ordered Ta0.5Nb0.5Al3 (space group Cmmm), -2.25% (010) biaxial strain, out-of-plane dimension fixed by MACE-MPA-0 (machine-learned potential) => lowest optical phonon at the zone centre (negative if imaginary) 142.5 cm⁻¹
wurtzite Si0.5Ge0.5 (space group P6_3mc), uniaxial strain ε = +2.4% along [11-20] by DFT-r2SCAN => lowest optical phonon at the zone centre (negative if imaginary) 75.01 cm⁻¹
C2Si (space group P3m1), biaxial ε∥ = -3.6%, (0001) plane by Tersoff (force field) => lowest optical phonon at the zone centre (negative if imaginary) 260.2 cm⁻¹
ordered InP0.5Sb0.5 (space group P3m1), +1.5% [0001] uniaxial strain, lateral dimensions fixed by DFT (LDA) => lowest optical phonon at the zone centre (negative if imaginary) 37.67 cm⁻¹
scandium indium gallium oxide Sc2InGaO6 (space group R3) by MACE-MPA-0 (machine-learned potential) => lowest optical phonon at the zone centre (negative if imaginary) 143.1 cm⁻¹
ordered MgSe0.25Te0.75 (space group P3m1), biaxial ε∥ = +1.5%, (0001) plane by DFT-PBE => lowest optical phonon at the zone centre (negative if imaginary) 32.56 cm⁻¹, mean electronic relative permittivity 5.361
tetragonal SiS2, -4.5% [100] uniaxial strain, lateral dimensions fixed by SevenNet-l3i5 (machine-learned potential) => lowest optical phonon at the zone centre (negative if imaginary) 104.0 cm⁻¹
TaOS (space group Cmmm) by vdW-DF-C09 => lowest optical phonon at the zone centre (negative if imaginary) 93.11 cm⁻¹
MgHg5S3Se3 (space group Pm) by MACE-MPA-0 (machine-learned potential) => lowest optical phonon at the zone centre (negative if imaginary) 18.51 cm⁻¹
lead zirconium tin oxide Pb2ZrSnO6 (space group Pmm2) by SevenNet-0 (machine-learned potential) => lowest optical phonon at the zone centre (negative if imaginary) -77.40 cm⁻¹
In2NbSbO8 (space group Cm) by DFT-r2SCAN => lowest optical phonon at the zone centre (negative if imaginary) 58.04 cm⁻¹, mean electronic relative permittivity 3.995, long-wavelength refractive index (mean over directions) 1.999
Na2SiBrI5 (space group I4mm) by MACE-MPA-0 (machine-learned potential) => lowest optical phonon at the zone centre (negative if imaginary) -32.63 cm⁻¹
potassium scandium titanium oxide KScTi2O6 (space group Amm2) by SevenNet-l3i5 (machine-learned potential) => lowest optical phonon at the zone centre (negative if imaginary) -90.01 cm⁻¹
Na2CdSe2O6 (space group R-3m) by MACE-MPA-0 (machine-learned potential) => lowest optical phonon at the zone centre (negative if imaginary) -130.3 cm⁻¹
Sn2CGe (space group P-4m2) by DFT-r2SCAN => lowest optical phonon at the zone centre (negative if imaginary) 77.06 cm⁻¹
magnesium manganese oxide Mg4MnO5 (space group R-3m) by rigid-ion Morse (force field) => lowest optical phonon at the zone centre (negative if imaginary) 116.7 cm⁻¹
2H-WSe2 (space group P6_3/mmc), biaxial ε∥ = +3%, (0001) plane by r2SCAN+rVV10 => lowest optical phonon at the zone centre (negative if imaginary) 20.26 cm⁻¹
Pd3P2S8 (space group P-3m1) by PBE+D3(BJ) => lowest optical phonon at the zone centre (negative if imaginary) 79.21 cm⁻¹, mean electronic relative permittivity 7.241, long-wavelength refractive index (mean over directions) 2.691
TiTaSiGe (space group Pmm2) by PET-OMat-S (machine-learned potential) => lowest optical phonon at the zone centre (negative if imaginary) 71.84 cm⁻¹
silver oxide AgO (space group P4_2/mmc), biaxial ε∥ = +0.8%, (001) plane by DFT-PBEsol => lowest optical phonon at the zone centre (negative if imaginary) 120.1 cm⁻¹
barium yttrium tantalum oxide Ba2YTaO6 (space group Fm-3m) by PET-OMAD-S (machine-learned potential) => lowest optical phonon at the zone centre (negative if imaginary) -88.75 cm⁻¹
TiHfCN (space group P4/mmm) by DFT-PBE => lowest optical phonon at the zone centre (negative if imaginary) 214.0 cm⁻¹
strontium tin oxide Sr2SnO4 (space group I4/mmm), in the Sr2TiO4 lattice by DFT-PBEsol => lowest optical phonon at the zone centre (negative if imaginary) 119.5 cm⁻¹, mean electronic relative permittivity 3.904, long-wavelength refractive index (mean over directions) 1.976, birefringence (extraordinary less ordinary index) 0.040
BaSrHf2O6 (space group P4/mmm) by SevenNet-0 (machine-learned potential) => lowest optical phonon at the zone centre (negative if imaginary) 32.82 cm⁻¹
tantalum niobium carbide Ta2NbC3 (space group P3) by SevenNet-l3i5 (machine-learned potential) => lowest optical phonon at the zone centre (negative if imaginary) 94.91 cm⁻¹
rock-salt GdN, biaxial ε∥ = -1%, (110) plane by DFT-PBE => lowest optical phonon at the zone centre (negative if imaginary) 119.4 cm⁻¹
ordered Sn0.5Ge0.5O (space group P4/nmm), biaxial ε∥ = +1.5%, (001) plane by DFT (LDA) => lowest optical phonon at the zone centre (negative if imaginary) -42.35 cm⁻¹
molybdenum iridium silicide MoIrSi (space group F-43m) by DFT-PBE => lowest optical phonon at the zone centre (negative if imaginary) 237.5 cm⁻¹
scandium indium aluminum oxide ScIn2AlO6 (space group R3) by SevenNet-l3i5 (machine-learned potential) => lowest optical phonon at the zone centre (negative if imaginary) 152.7 cm⁻¹
Li2ZrSO6 (space group R3) by PET-OMat-S+D3(BJ) (machine-learned potential) => lowest optical phonon at the zone centre (negative if imaginary) 164.5 cm⁻¹
hexagonal La2O3 (space group P-3m1), -2.4% biaxial strain in the (0001) plane, other dimensions held by DFT-PBEsol => lowest optical phonon at the zone centre (negative if imaginary) 109.5 cm⁻¹
ordered Cd0.5Zn0.5O (space group P3m1), +2.4% (0001) biaxial strain, out-of-plane dimension fixed by PET-OMAD-S (machine-learned potential) => lowest optical phonon at the zone centre (negative if imaginary) 72.17 cm⁻¹